DFT results

Within vdW-DF-cx, W substituting for Ta in Ta₂Nb₂Mn in I4/mmm (on 1 of 10 sublattice sites) is found to have a N(E) within ~0.4 eV of EF of 0.851 states/eV per atom.

Within DFT (PBEsol), Mg₃Zr in P4/mmm is found to have a N(E) within ~0.4 eV of EF of 0.609 states/eV per atom.

A neutral native Ga interstitial in ordered Sc₃.₅Ga₁.₅N in Cmmm (24-atom supercell) was studied in r²SCAN-L, where its N(E) within ~0.4 eV of EF equals 0.474 states/eV per atom.

Within DFT (r2SCAN), Zr substituting for Hf in MgHfBi in I4/mmm (1 in 10) is found to have a N(E) within ~0.4 eV of EF of 0.415 states/eV per atom.

A neutral Ag-on-Zr antisite in MgZrPdAg in F-43m (32-atom cell) was studied in hybrid DFT (HSE06), where its N(E) within ~0.4 eV of EF equals 0.524 states/eV per atom.

Within hybrid DFT (HSE06), Sn substituting for Ge in GdNiAl4Ge2 in R-3m (1 in 8) is found to have a N(E) within ~0.4 eV of EF of 0.186 states/eV per atom, a spin polarization near the Fermi level of 5.20 %, a total magnetic moment per cell of 27.97 Bohr magnetons and a highest spin moment of any atom of 7.091 Bohr magnetons.

NbSnS₂Se₂ in C2/m was studied in rVV10, where its N(E) within ~0.4 eV of EF equals 0.362 states/eV per atom.

A neutral native Ag interstitial in Au₄Ag₇Sb in C2/m (36-atom supercell) was studied in hybrid DFT (HSE06), where its N(E) within ~0.4 eV of EF equals 0.218 states/eV per atom.

Rh₃In₂S₂ shandite was studied in AM05, where its N(E) within ~0.4 eV of EF equals 0.436 states/eV per atom.

Within WC, ordered Ta₂.₅Nb₀.₅Si₂ in P4/m is found to have a N(E) within ~0.4 eV of EF of 0.548 states/eV per atom.

Y₄FeGe₈ in Pmm2 was studied in v2-sregTM, where its N(E) within ~0.4 eV of EF equals 0.489 states/eV per atom, its spin polarization near the Fermi level equals -16.14 % and its highest spin moment of any atom equals 1.518 Bohr magnetons.

Within hybrid DFT (HSE06), the neutral Ni vacancy in Co₅NiCu₂ in Pmm2 (32-atom supercell) (remark: doubtful: the cells may be in different spin or electronic states, so their differences needn't come from the stated change) is found to have a N(E) within ~0.4 eV of EF of 0.272 states/eV per atom, a spin polarization near the Fermi level of -18.43 %, a total magnetic moment per cell of 41.16 Bohr magnetons and a highest spin moment of any atom of 2.096 Bohr magnetons.

Within hybrid DFT (HSE06), the neutral Ce vacancy in CeAl₂Ge₂ in P3̄m1 (30-atom supercell) (remark: doubtful: the cells may be in different spin or electronic states, so their differences needn't come from the stated change) is found to have a N(E) within ~0.4 eV of EF of 0.387 states/eV per atom, a spin polarization near the Fermi level of 53.97 %, a total magnetic moment per cell of 6.37 Bohr magnetons and a highest spin moment of any atom of 1.055 Bohr magnetons.

Within HISS, AgCu₉ in Cmmm is found to have a N(E) within ~0.4 eV of EF of 0.187 states/eV per atom.

Within rev-vdW-DF2, Bi substituting for Sb in AuSnSb in F4̄3m (on 1 of 8 sublattice sites) is found to have a N(E) within ~0.4 eV of EF of 0.402 states/eV per atom.

Ag substituting for Ni (site 3 of 5) in HfNi₁₂Al₃ in P4/mmm (4.17% Ag substitution) was studied in DFT (r2SCAN), where its N(E) within ~0.4 eV of EF equals 0.595 states/eV per atom, its spin polarization near the Fermi level equals -35.90 %, its total magnetic moment per cell equals 3.869 Bohr magnetons and its highest spin moment of any atom equals 0.414 Bohr magnetons.